When an O atom (neighbours Ga at 1.80 Å (which has 4 O), Ga at 1.81 Å (4 O); 1.99 Å from the defect) at an O vacancy (charge 0; the missing O was bonded to 2 In and 1 Ga; nearest metals In at 1.7 Å, In at 1.7 Å, Ga at 2.6 Å, Ga at 3.1 Å and Ga at 3.3 Å) in amorphous In-Ga oxide (In:Ga = 2:1) is calculated with LAK on r²SCAN geometries (remark: such values missed their lab check; a learned potential made the glass; it may ionize in a larger cell; the sign means little, as η is near 1), the nuclear quadrupole coupling constant C_Q of ¹⁷O is -4.06 MHz and the electric field gradient asymmetry parameter is 0.89.
When an O atom (bonded to 1 In and 2 Ga; 2.74 Å from the defect) (the higher in coupling of 2 such) at an O vacancy (charge 0; the missing O was bonded to 1 In and 2 Ga; nearest metals Ga at 1.5 Å, Ga at 1.6 Å, In at 2.3 Å, In at 3.5 Å and Ga at 3.6 Å) in amorphous indium gallium oxide with an atomic In:Ga ratio of 1:1 is calculated with LAK on r²SCAN geometries (remark: such values missed their lab check; a learned potential made the glass; includes a lasting rearrangement of the glass), the nuclear quadrupole coupling constant C_Q of ¹⁷O is 5.42 MHz.
We ran r2SCAN on an O atom (bonded to 3 In; 3.29 Å from the defect) at an O vacancy (charge 0; the missing O was bonded to 2 In, 1 Ga and 1 Zn; nearest metals Ga at 2.0 Å, Zn at 2.5 Å, In at 2.6 Å, In at 2.9 Å and Zn at 3.3 Å) in low-density amorphous InGaZnO₄ (4.75 g/cm³) (remark: such values missed their lab check; a learned potential made the glass) and found that its nuclear quadrupole coupling constant C_Q of ¹⁷O is 5.58 MHz and its electric field gradient asymmetry parameter is 0.80.
We ran r2SCAN on an O atom (bonded to 1 In, 1 Ga and 2 Zn; 3.04 Å from the defect) at interstitial H (charge -1; as H on metal; nearest metals In at 1.7 Å, In at 2.1 Å, Zn at 2.5 Å, In at 3.2 Å and In at 3.4 Å) in amorphous 2:1:1 indium-gallium-zinc oxide (remark: such values missed their lab check; a learned potential made the glass; usually not the lowest form at this charge; includes a lasting rearrangement of the glass) and found that its nuclear quadrupole coupling constant C_Q of ¹⁷O is 3.79 MHz and its electric field gradient asymmetry parameter is 0.51.